{"compound": "Ta5NbN6", "space_group": "P-62m", "method": "SCAN", "density of states within about 0.4 eV of the Fermi level [states/eV per atom]": 0.112}
{"compound": "tetragonal TiIr2Al", "space_group": "P4/mmm", "method": "DFT-PBE", "density of states within about 0.4 eV of the Fermi level [states/eV per atom]": 0.449}
{"compound": "monoclinic TaMo2Cu2Al6", "space_group": "Cm", "system": "neutral aluminum-site vacancy (next to 6 Al, 2 Cu, 3 Mo and 1 Ta), 33-atom supercell", "method": "DFT-PBE", "density of states within about 0.4 eV of the Fermi level [states/eV per atom]": 0.510}
{"compound": "tetragonal MoNi", "space_group": "P4/mmm", "system": "tungsten atom occupying a molybdenum lattice site, 25% W-doped, under +1.6% (001) epitaxial strain", "method": "WC", "density of states within about 0.4 eV of the Fermi level [states/eV per atom]": 0.995}
{"compound": "orthorhombic TiNbW2Al12", "space_group": "Fmmm", "system": "gallium atom occupying an aluminum lattice site (next to 8 Al, 1 Nb, 1 Ti and 2 W), 1 in every 24 substituted", "method": "DFT-PBE", "density of states within about 0.4 eV of the Fermi level [states/eV per atom]": 0.310}
{"compound": "tetragonal Ca2CuAl7", "space_group": "P4mm", "system": "neutral calcium-site vacancy (next to 16 Al), 40-atom supercell", "method": "PBE+D4", "density of states within about 0.4 eV of the Fermi level [states/eV per atom]": 0.306}
{"compound": "Si5GeC4", "space_group": "Cm", "method": "GFN1-xTB (tight binding)", "remark": "doubtful: it relaxed to a cell whose proportions differ from the given one's by over 8%", "density of states within about 0.4 eV of the Fermi level [states/eV per atom]": 0.151, "highest zone-centre vibration of the computed cell [cm⁻¹]": 933.2, "energy of mixing from Si3C2 and Ge3C2 in the Cm structure [meV/atom]": 34.98}
{"compound": "Li2ScNbS4", "space_group": "P2/m", "method": "WC", "density of states within about 0.4 eV of the Fermi level [states/eV per atom]": 0.381}
{"compound": "bct Sn", "space_group": "I4/mmm", "method": "vdW-DF-cx", "density of states within about 0.4 eV of the Fermi level [states/eV per atom]": 0.546}
{"compound": "NiCu3", "space_group": "Cmmm", "method": "DFT-PBEsol", "density of states within about 0.4 eV of the Fermi level [states/eV per atom]": 0.549}
{"compound": "Al4N3P", "space_group": "P3m1", "method": "PBE+D3(BJ)", "density of states within about 0.4 eV of the Fermi level [states/eV per atom]": 0.069}
{"compound": "Hf2Ti6CN7", "space_group": "I4/mmm", "method": "DFT-PBEsol", "density of states within about 0.4 eV of the Fermi level [states/eV per atom]": 0.373}
{"compound": "TaSi2", "space_group": "P3212", "system": "neutral O interstitial, 27-atom cell", "method": "DFT-r2SCAN", "density of states within about 0.4 eV of the Fermi level [states/eV per atom]": 0.264}
{"compound": "trigonal WMoN2", "space_group": "P3m1", "system": "neutral molybdenum-site vacancy (site 1 of 2), 32-atom supercell", "method": "revTPSS", "density of states within about 0.4 eV of the Fermi level [states/eV per atom]": 0.355}
{"compound": "triclinic Ti2AlN3", "space_group": "P-1", "system": "neutral aluminum-site vacancy, 36-atom supercell", "method": "optB88-vdW", "density of states within about 0.4 eV of the Fermi level [states/eV per atom]": 0.249}
{"compound": "Hf3ZrC3N", "space_group": "R3m", "system": "B substituting for C (site 3 of 3), 1 in 12", "method": "AM05", "density of states within about 0.4 eV of the Fermi level [states/eV per atom]": 0.165}